An O atom (bonded to 2 Ga and 2 Zn; 2.52 Å from the defect) at an O vacancy holding two H (charge 0; as two H on metals; the missing O was bonded to 2 Ga and 1 Zn; nearest metals Zn at 1.9 Å, Ga at 1.9 Å, Ga at 2.1 Å, Ga at 3.0 Å and Ga at 3.1 Å) in a-In–Ga–Zn–O with cation ratio In:Ga:Zn = 1:1:4 was studied in r2SCAN (remark: not checked against measurements; a learned potential made the glass; includes a lasting rearrangement of the glass; with the core hole its sign may differ), where its initial-state O 1s binding-energy shift (relative to its element's mean in the defect-free film) equals 0.23 eV and its initial-state O 1s binding-energy shift (relative to the same atom without the defect) equals -0.22 eV.
An ordered monolayer of the thiol C12H23F3S (R-SH → RS* + ½ H2, R = 12,12,12-trifluorododecyl) on bare Mo(110) (3.58 molecules per nm², 1 per cell) was studied in BEEF-vdW on rev-vdW-DF2 geometries (remark: not checked against measurements), where its reaction energy per molecule (from the uncoated surface and the gas, negative if favourable) equals -3.07 eV and its work function of the uncoated surface equals 4.79 eV.
Pca21-phase ZrO2 doped with 6.25% Al and 6.25% Ga (cation-site basis) and containing 3.12% compensating O vacancies (O-site basis) (unstressed, one Zr28Al2Ga2O62 special quasi-random structure, single-domain, long axis labelled 1, positive 3 along the polarization relative to the fluorite parent phase) was studied in r2SCAN (remark: not checked against measurements; the polar phase is strongly distorted), where its elastic constant C44 equals 64 GPa, its elastic constant C55 equals 44 GPa and its elastic constant C66 equals 63 GPa.
the polar Pca2₁ phase of HfO2 with 12.5 cat.% Al and compensating vacancies on 3.12% of O sites, the Al filling adjacent cation planes perpendicular to b in turn (mechanically free Hf28Al4O62 cell, single-domain switching, spacer layers turning polar and polar layers nonpolar) was studied in r2SCAN+rVV10 (remark: this method missed its lab check; includes an atom's hop to another site; another path to the same state is lower; real films switch at far lower fields), where its intrinsic coercive field from the path's steepest slope (forward) equals 12.8 MV/cm and its intrinsic coercive field from the path's steepest slope (backward) equals 11.8 MV/cm.
Within r2SCAN+rVV10, Ca-doped monoclinic HfO2 (P21/c) with Ca on 3.12% of cation sites and charge-compensating vacancies on 1.56% of O sites (coherent with the (001) plane of the polar phase at +1% biaxial strain, in its own most stable orientation, one SQS supercell (Hf31CaO63)) is found to have a mean Born effective charge of Ca of 2.54 e, a mean Born effective charge of Hf of 5.10 e and a mean Born effective charge of O of -2.55 e.
Within transition-state theory on optB88-vdW//r2SCAN+rVV10, the reaction N-H* + Ru(EtCp)2 → N-Ru(EtCp)* + EtCpH (Ru(EtCp)2 = bis(ethylcyclopentadienyl)ruthenium) at a full inhibitor layer of trichloro(propyl)silane (bound by Si(nPr)Cl3 + H* → SiC3H7Cl2* + HCl; 2.6 per nm²) on amorphous Si3N4 surface with 4.3 NH2 nm⁻² and 4.3 NH nm⁻² (1.16 nm² supercell, gas pressure 10 Pa) (remark: not checked against measurements; a higher saddle may lie on the way; its edge-sharing tetrahedra may be unusually reactive; one patch of a glass that a learned potential made; the slab has a lower form; with estimated vibrations) is found to have a log10 of the net rate per site in s⁻¹, ignoring competing reactions (150 °C) of -35.2, a log10 of the net rate per site in s⁻¹, ignoring competing reactions (250 °C) of -28.7 and a log10 of the net rate per site in s⁻¹, ignoring competing reactions (350 °C) of -24.3.
The etch step *HfCl + HCl(g) → *HfCl-Cl + H (on 1 O) (HCl splitting its H-Cl bond; once the site has reacted with 1 HCl) on bare monoclinic HfO2(001) (1.06 nm² cell) was studied in HSE06-D3(BJ)//r2SCAN+rVV10 (remark: not checked against measurements; the surface is metastable, as it has a lower form), where its adsorption energy before reaction (negative if bound) equals -0.31 eV and its reaction energy (from the separated reactants to the product) equals -1.13 eV.
one Pb atom on a free-standing trigonal-prismatic (1H) MoSe2 monolayer missing one Se atom from its upper face (at its adsorption site for approach from above, sheet supercell of 80 atoms) was studied in HSE06+rVV10 on r2SCAN+rVV10 geometries, where its highest filled level relative to the vacuum (on the atom's side) equals -5.50 eV and its lowest empty level relative to the vacuum (on the atom's side) equals -4.37 eV.